With WC, we obtain for the neutral Nb vacancy in barium manganese niobate (Ba3MnNb2O9) [P-3m1, #164] (30-atom cell) a theoretical maximum gap around the Fermi energy of 1.219 eV and a theoretical electronic gap between occupied and empty levels of 0.000 eV.